DFT results

According to r2SCAN, PtRh2Sc3 (P4/mmm, no. 123) has an enthalpy of formation of -1.17 eV per atom.
At the r2SCAN level, In2GaAl2Sb5 (Imm2) shows an enthalpy of formation of -0.24 eV per atom.
At the HSE06 level, AgSr2LiSb2 (P-6m2, no. 187) (remark: doubtful: it includes the strain energy of another functional's geometry) shows an enthalpy of formation of -0.97 eV per atom.
According to LDA, Al2SiS (I-42d, no. 122) (remark: doubtful: it includes the strain energy of another functional's geometry) has an enthalpy of formation of -0.40 eV per atom.